C$_3$H$_6$N$_4$O$_3$ in #15
functional: r2SCAN+rVV10
average partial charge on carbon by Bader partitioning: 2.01 e
average partial charge on hydrogen by Bader partitioning: 0.51 e
average partial charge on oxygen by Bader partitioning: -1.27 e
average partial charge on nitrogen by Bader partitioning: -1.33 e

Sc2GeAs in R-3m
functional: r²SCAN
average partial charge on scandium by Bader partitioning: 1.60 e
average partial charge on germanium by Bader partitioning: -1.53 e
average partial charge on arsenic by Bader partitioning: -1.68 e

NiSe$_3$O$_9$ in #9
functional: r2SCAN+U
average partial charge on nickel by Bader partitioning: 1.46 e
average partial charge on selenium by Bader partitioning: 2.64 e
average partial charge on oxygen by Bader partitioning: -1.04 e

SrPt2SnSb in P4/nmm
functional: r²SCAN
average partial charge on strontium by Bader partitioning: 1.44 e
average partial charge on platinum by Bader partitioning: -1.16 e
average partial charge on tin by Bader partitioning: 0.53 e
average partial charge on antimony by Bader partitioning: 0.34 e

Ba$_2$Mg$_4$ZnGa$_3$ in #115
functional: r²SCAN
average partial charge on barium by Bader partitioning: 1.18 e
average partial charge on magnesium by Bader partitioning: 1.30 e
average partial charge on zinc by Bader partitioning: -1.20 e
average partial charge on gallium by Bader partitioning: -2.12 e

NiPtZn$_6$ in #69
functional: r²SCAN
average partial charge on nickel by Bader partitioning: -0.15 e
average partial charge on platinum by Bader partitioning: -1.04 e
average partial charge on zinc by Bader partitioning: 0.20 e

NiCr$_2$Te$_6$ in #162
functional: r2SCAN+rVV10
average partial charge on nickel by Bader partitioning: 0.14 e
average partial charge on chromium by Bader partitioning: 0.92 e
average partial charge on tellurium by Bader partitioning: -0.33 e

ordered ScPtIn$_{1.5}$Ga$_{0.5}$ in #8
functional: r²SCAN
average partial charge on scandium by Bader partitioning: 1.59 e
average partial charge on platinum by Bader partitioning: -1.76 e
average partial charge on indium by Bader partitioning: 0.07 e
average partial charge on gallium by Bader partitioning: 0.11 e

CuAmW2O8 in P-1
functional: r²SCAN
average partial charge on copper by Bader partitioning: 0.84 e
average partial charge on americium by Bader partitioning: 2.24 e
average partial charge on tungsten by Bader partitioning: 3.04 e
average partial charge on oxygen by Bader partitioning: -1.15 e

TmFe4B in P6/mmm
functional: r²SCAN
average partial charge on thulium by Bader partitioning: 1.56 e
average partial charge on iron by Bader partitioning: -0.18 e
average partial charge on boron by Bader partitioning: -0.85 e

Cu7V6O19 in P-1
functional: r2SCAN+U
average partial charge on copper by Bader partitioning: 0.93 e
average partial charge on vanadium by Bader partitioning: 2.30 e
average partial charge on oxygen by Bader partitioning: -1.07 e

MgPtSn$_2$ in #63
functional: r²SCAN
average partial charge on magnesium by Bader partitioning: 1.56 e
average partial charge on platinum by Bader partitioning: -1.85 e
average partial charge on tin by Bader partitioning: 0.14 e

ScNi$_2$Cu$_3$ in #191
functional: r²SCAN
average partial charge on scandium by Bader partitioning: 1.65 e
average partial charge on nickel by Bader partitioning: -0.45 e
average partial charge on copper by Bader partitioning: -0.25 e

LaCoIr$_2$Al$_4$ in #166
functional: r²SCAN
average partial charge on lanthanum by Bader partitioning: 1.38 e
average partial charge on cobalt by Bader partitioning: -1.00 e
average partial charge on iridium by Bader partitioning: -3.68 e
average partial charge on aluminum by Bader partitioning: 1.74 e

Hg$_2$GaBr in #11
functional: r2SCAN+rVV10
average partial charge on mercury by Bader partitioning: 0.00 e
average partial charge on gallium by Bader partitioning: 0.64 e
average partial charge on bromine by Bader partitioning: -0.63 e

Zr2ON2 in P1
functional: r²SCAN
average partial charge on zirconium by Bader partitioning: 2.46 e
average partial charge on oxygen by Bader partitioning: -1.41 e
average partial charge on nitrogen by Bader partitioning: -1.76 e

TaNi3Pt4 in I4/mmm
functional: r²SCAN
average partial charge on tantalum by Bader partitioning: 1.80 e
average partial charge on nickel by Bader partitioning: 0.26 e
average partial charge on platinum by Bader partitioning: -0.64 e

AcAuGa6 in P4/mmm
functional: r²SCAN
average partial charge on actinium by Bader partitioning: 1.65 e
average partial charge on gold by Bader partitioning: -1.11 e
average partial charge on gallium by Bader partitioning: -0.09 e

ordered AgSn$_{0.5}$Ge$_{0.5}$S$_2$ in #31
functional: r²SCAN
average partial charge on silver by Bader partitioning: 0.45 e
average partial charge on tin by Bader partitioning: 1.11 e
average partial charge on germanium by Bader partitioning: 1.40 e
average partial charge on sulfur by Bader partitioning: -0.85 e

Cs$_2$Th(AsO$_4$)$_2$ in #141
functional: r²SCAN
average partial charge on cesium by Bader partitioning: 0.90 e
average partial charge on thorium by Bader partitioning: 2.91 e
average partial charge on arsenic by Bader partitioning: 2.81 e
average partial charge on oxygen by Bader partitioning: -1.29 e

MgHfPdIn in F-43m
functional: r²SCAN
average partial charge on magnesium by Bader partitioning: 1.58 e
average partial charge on hafnium by Bader partitioning: 1.36 e
average partial charge on palladium by Bader partitioning: -1.78 e
average partial charge on indium by Bader partitioning: -1.16 e

Ca2Mg(BO3)2 in C2/m
functional: r²SCAN
average partial charge on calcium by Bader partitioning: 1.62 e
average partial charge on magnesium by Bader partitioning: 1.77 e
average partial charge on boron by Bader partitioning: 2.40 e
average partial charge on oxygen by Bader partitioning: -1.64 e

Fr$_2$LiNbS$_4$ in #2
functional: r2SCAN+rVV10
average partial charge on francium by Bader partitioning: 0.83 e
average partial charge on lithium by Bader partitioning: 0.89 e
average partial charge on niobium by Bader partitioning: 1.93 e
average partial charge on sulfur by Bader partitioning: -1.12 e

ordered MoAs$_{1.5}$P$_{0.5}$ in #8
functional: r²SCAN
average partial charge on molybdenum by Bader partitioning: 0.78 e
average partial charge on arsenic by Bader partitioning: -0.37 e
average partial charge on phosphorus by Bader partitioning: -0.46 e

Sr$_2$UNpS$_6$ in #14
functional: r2SCAN+rVV10
average partial charge on strontium by Bader partitioning: 1.57 e
average partial charge on uranium by Bader partitioning: 2.13 e
average partial charge on neptunium by Bader partitioning: 2.04 e
average partial charge on sulfur by Bader partitioning: -1.22 e

FrSO3F in P21/c
functional: r²SCAN
average partial charge on francium by Bader partitioning: 0.96 e
average partial charge on sulfur by Bader partitioning: 4.02 e
average partial charge on oxygen by Bader partitioning: -1.41 e
average partial charge on fluorine by Bader partitioning: -0.74 e

Sc2MgZn3 in P-3m1
functional: r²SCAN
average partial charge on scandium by Bader partitioning: 1.42 e
average partial charge on magnesium by Bader partitioning: 1.54 e
average partial charge on zinc by Bader partitioning: -1.46 e

CdSb in Pbca
functional: r2SCAN+rVV10
average partial charge on cadmium by Bader partitioning: 0.35 e
average partial charge on antimony by Bader partitioning: -0.35 e

UScPo$_3$ in #63
functional: r2SCAN+rVV10
average partial charge on uranium by Bader partitioning: 1.59 e
average partial charge on scandium by Bader partitioning: 1.61 e
average partial charge on polonium by Bader partitioning: -1.06 e

YbZr$_2$H$_7$ in #107
functional: r²SCAN
average partial charge on ytterbium by Bader partitioning: 1.52 e
average partial charge on zirconium by Bader partitioning: 1.73 e
average partial charge on hydrogen by Bader partitioning: -0.71 e

CaSb$_3$O(PO$_4$)$_3$ in #11
functional: r²SCAN
average partial charge on calcium by Bader partitioning: 1.72 e
average partial charge on antimony by Bader partitioning: 2.11 e
average partial charge on phosphorus by Bader partitioning: 3.87 e
average partial charge on oxygen by Bader partitioning: -1.51 e

CaLaIn$_2$ in #139
functional: r²SCAN
average partial charge on calcium by Bader partitioning: 1.29 e
average partial charge on lanthanum by Bader partitioning: 1.23 e
average partial charge on indium by Bader partitioning: -1.26 e